First-principles data

Mg2V2O7 (space group C2/c) | r2SCAN | field gradient Vzz (Mg) 1.31 ×10²¹ V/m² | field gradient's asymmetry (Mg) 0.36 | quadrupole coupling size (Mg) 6.28 MHz | highest NQR line (Mg) 1.84 MHz | field gradient Vzz (V) 3.19 ×10²¹ V/m² | field gradient's asymmetry (V) 0.50
C26H29HgNO3 (space group P1, triclinic) | r2SCAN+rVV10 | field gradient Vzz (N) -11.6 ×10²¹ V/m² | field gradient's asymmetry (N) 0.03 | quadrupole coupling size (N) 5.74 MHz | highest NQR line (N) 4.35 MHz